First-principles data

Calculations on ZnMgO$_2$ (No. 156) with r²SCAN+rVV10 (remark: doubtful: it includes the strain energy of another functional's geometry) yield an enthalpy of formation of -2.33 eV per atom.
Calculations on AuCsC$_2$N$_2$ (No. 148) with SCAN (remark: doubtful: it includes the strain energy of another functional's geometry) yield an enthalpy of formation of -0.18 eV per atom.